amorphous indium gallium oxide with an atomic In:Ga ratio of 1:1, O atom (bonded to 3 Ga; 2.20 Å from the defect) at interstitial H (charge -1; as a hydroxyl; nearest metals In at 2.7 Å, In at 2.7 Å, Ga at 2.9 Å, In at 3.0 Å and In at 3.0 Å)
functional: LAK on r²SCAN geometries
remark: such values missed their lab check; a learned potential made the glass; metals trap two of the electrons, and in HSE06 such forms are almost never as stable as charge +1
nuclear quadrupole coupling constant C_Q of ¹⁷O: 4.01 MHz

the reaction CH3Cl* → CH3* + Cl* on Sc/Si-terminated ScSi(010) (axes c < a < b)
functional: RPBE//rev-vdW-DF2
remark: not checked against measurements; the program warned about an electronic state
surface reaction energy ΔE, each adsorbate in its own cell: -2.58 eV

a-Al₂O₃ slab with 7.2 surface OH per nm², reaction MoCl5 → MoCl4* + Cl* at a full inhibitor layer of CF3C2H4SH (bound by CF3C2H4SH + OH* → C3H4SF3* + H2O; 2.7 per nm²), 1.11 nm² supercell
functional: optB88-vdW//r²SCAN+rVV10
remark: not checked against measurements; from a constrained structure, not a true saddle; one patch of a glass that a learned potential made; the slab has a lower form
ΔE‡ relative to the separated reactants: -0.45 eV
activation energy Ea referenced to the adsorbed state: 1.55 eV
inhibitor-induced shift in transition-state energy (inhibited minus uninhibited surface, each at its best site): 1.13 eV

dissociative (e,2e) reaction of gas-phase InClI leading to neutral InCl and the I⁺ ion
functional: ωB97M-V//ωB97X-D3(BJ)
remark: not checked against measurements
thermochemical threshold at 0 K: 11.10 eV

amorphous 1:1:2 indium-gallium-zinc oxide, Zn atom (bonded to 4 O; 3.85 Å from the defect) at interstitial H (charge -1; as H on metal; nearest metals Zn at 1.7 Å, Zn at 1.7 Å, Ga at 2.5 Å, Zn at 3.0 Å and Ga at 3.2 Å)
functional: HSE06 on r²SCAN geometries
remark: such values missed their lab check; a learned potential made the glass; usually not the lowest form at this charge
electric quadrupole interaction constant C_Q(⁶⁷Zn): -20.8 MHz

the gas-phase ion-pair formation e⁻ + CoBr(CO)2 → Co(CO)2⁺ + Br⁻ + e⁻
functional: ωB97M-V//ωB97X-D3(BJ)
remark: not checked against measurements
thermochemical threshold at 0 K: 6.77 eV

amorphous phase of InGaZnO₄ (270 K/ps quench), In atom (bonded to 6 O at 2.05 to 2.25 Å), undefected host, quenched structure no. 8
functional: HSE06 on r²SCAN geometries
remark: such values missed their lab check, which had only other elements; a learned potential made the glass
¹¹⁵In quadrupolar coupling constant C_Q: 227 MHz

CO₂ on Rh(211) with 15.0 preadsorbed O atoms per nm², surface cell area 1.07 nm²
functional: rev-vdW-DF2
remark: the surface itself rearranges; the search may have missed a lower arrangement of the layer
oxygen–carbon bond length in the adsorbate: 1.17 Å

the 180° domain wall on (010) in polar orthorhombic (Pca21) Hf0.5Zr0.5O2, with the tetragonal pattern reversed and the polar layers shifted by half a cell, cations ordered in planes that alternate along c, at +2% biaxial strain across the polar axis
functional: DFT (PBEsol)
remark: not checked against measurements
polarization change across the domain wall, O staying in its cation tetrahedron: 93.8 μC/cm²

polar orthorhombic (Pca21) ZrO2 with Gd on 6.25% of the cation sites and compensating vacancies on 1.56% of the O sites, (111) film at 0% biaxial strain, one quasi-random Zr30Gd2O63 cell
functional: r²SCAN+rVV10
remark: not checked against measurements
mean static dielectric constant at fixed strain: 26.7
static relative permittivity εr along the film normal at constant strain: 25.9
⟨ε∞⟩: 4.98
εaa(0) at fixed strain, a being the long axis: 21.3
static relative permittivity εr along the b axis at constant strain: 27.1
static dielectric constant along the polar c axis at fixed strain: 31.7

Ir (Fm-3m), freestanding (111) thin film (t = 0.89 nm), number of atomic layers N = 4
functional: r2SCAN meta-GGA
Fermi-level DOS per atom: 1.02 states/(eV atom)

amorphous In-Ga-Zn oxide (In:Ga:Zn = 2:1:1), O atom (bonded to 3 In; 3.58 Å from the defect) at an O vacancy holding one H (charge -1; as H on metal; the missing O was bonded to 1 In, 1 Ga and 1 Zn; nearest metals In at 2.2 Å, In at 2.6 Å, Ga at 3.3 Å, Zn at 3.6 Å and Ga at 3.8 Å)
functional: HSE06 on r²SCAN geometries
remark: such values missed their lab check; a learned potential made the glass; it may ionize in a larger cell; metals trap two of the electrons, and in HSE06 such forms are almost never as stable as charge +1; includes a lasting rearrangement of the glass
nuclear quadrupole coupling constant C_Q of ¹⁷O: 6.16 MHz

MoO₂ adsorbed on the Mo(111) surface
functional: r²SCAN+rVV10//rev-vdW-DF2
remark: the same calculation in rev-vdW-DF2 missed its lab check
ΔE_ads (negative for stable adsorption): -7.72 eV
E_f [reference phases: Mo(s), H₂O(g), H₂(g)]: -3.27 eV

CH₃ adsorbed on hydroxylated α-cristobalite SiO₂(101) with 4.9 single Si–OH groups per nm², molecularly adsorbed at 0.61 per nm²
functional: rev-vdW-DF2//r²SCAN+rVV10
remark: the same calculation in r2SCAN+rVV10 missed its lab check
binding energy to the surface (negative if bound): -0.22 eV

gaseous Ir(O2CH)2⁺, triplet, cation of: bis(formato)iridium
functional: ωB97X-D3(BJ)
center-to-ligand Ir-O separation: 2.015 Å
θ_min(O–Ir–O): 64 °
θ_max(O–Ir–O): 180 °

anatase O₂Ti, N_O-Hᵢ, charge 0, atom: N with 1 H at 1.03 Å, 3 Ti at 2.00 to 2.05 Å and 2 O at 2.53 Å, part of the defect
functional: r2SCAN meta-GGA
ground-state Bader charge of N: -1.44 e